Simulation summary

DFT-r2SCAN run on Ti₃MoCo₂SiGe₂ [Pm] (remark: doubtful: the cell and its end members may not have kept one structure) finished: Ti₃MoCo₂Si₃–Ti₃MoCo₂Ge₃ mixing energy (Amm2 endmembers as reference) = 12.47 meV per atom